Calculated properties

crystal & case & functional & remark & static isotropic electronic polarizability α$_{iso}$ [Å^3] \\
\hline
gaseous MgPh2 & name: diphenylmagnesium & ωB97M-V without VV10//ωB97X-D3(BJ) & not checked against measurements & 25.1 \\
gaseous Sn(OEt)4 & name: tetraethoxotin & ωB97M-V without VV10//ωB97X-D3(BJ) & not checked against measurements & 22.4 \\